First-principles data

| Crystal | Symmetry | Case | Functional | Remark | Result |
|---|---|---|---|---|---|
| NiSi | Pnma | 0.2 at.% excess Ni | PBEsol + transition-state theory with r2SCAN vibrations | the same calculation in r2SCAN missed its lab check on diffusion in compounds; a lower path may exist | Arrhenius activation energy of the b-axis net-transport diffusion coefficient (not the tracer one) of Ni at 300 °C 1.47 eV; log₁₀ of the b-axis Ni diffusivity for net mass transport (not the tracer diffusivity) in cm²/s at 100 °C -26.3; log₁₀ of the b-axis Ni diffusivity for net mass transport (not the tracer diffusivity) in cm²/s at 300 °C -19.3; log₁₀ of the b-axis Ni diffusivity for net mass transport (not the tracer diffusivity) in cm²/s at 400 °C -17.4 |
| Ni2Si | Pnma | 0.2 at.% excess Si | r2SCAN + transition-state theory with r2SCAN vibrations | this method missed its lab check on diffusion in compounds; a lower path may exist | Arrhenius activation energy of the b-axis net-transport diffusion coefficient (not the tracer one) of Ni at 300 °C 1.00 eV; log₁₀ of the b-axis Ni diffusivity for net mass transport (not the tracer diffusivity) in cm²/s at 100 °C -17.9; log₁₀ of the b-axis Ni diffusivity for net mass transport (not the tracer diffusivity) in cm²/s at 300 °C -13.0; log₁₀ of the b-axis Ni diffusivity for net mass transport (not the tracer diffusivity) in cm²/s at 400 °C -11.7; frequency factor D0 of the nickel net-transport diffusivity (not the tracer value), b-axis direction 6e-05 cm²/s; ΔV* for Ni diffusion ∥ b (net transport, not tracer) 0.38 atomic volumes |
| Ni3Si | Pm-3m | 0.2 at.% excess Ni | RPBE + transition-state theory with r2SCAN vibrations | the same calculation in r2SCAN missed its lab check on diffusion in compounds; uses lower magnetic states in which it wasn't relaxed | activation energy for net-transport (not tracer) diffusion of Ni at 300 °C 2.56 eV; lg D of Ni at 100 °C, mass-transport diffusivity rather than tracer diffusivity, D in cm² s⁻¹ -34.3; lg D of Ni at 300 °C, mass-transport diffusivity rather than tracer diffusivity, D in cm² s⁻¹ -22.3; lg D of Ni at 400 °C, mass-transport diffusivity rather than tracer diffusivity, D in cm² s⁻¹ -18.9 |
| NiSi2 | Fm-3m | 0.2 at.% excess Si | r2SCAN + transition-state theory with r2SCAN vibrations | this method missed its lab check on diffusion in compounds; which defect holds an off-stoichiometry is unsure; leaves out a mechanism that could be faster | activation energy for net-transport (not tracer) diffusion of Ni at 300 °C 2.30 eV; lg D of Ni at 100 °C, mass-transport diffusivity rather than tracer diffusivity, D in cm² s⁻¹ -33.3; lg D of Ni at 300 °C, mass-transport diffusivity rather than tracer diffusivity, D in cm² s⁻¹ -22.4; lg D of Ni at 400 °C, mass-transport diffusivity rather than tracer diffusivity, D in cm² s⁻¹ -19.4; pre-exponential factor of the net-transport (not tracer) diffusion coefficient of Ni 0.006 cm²/s; activation volume ΔV* of the net-transport diffusion coefficient of Ni (not the tracer coefficient) 0.41 atomic volumes |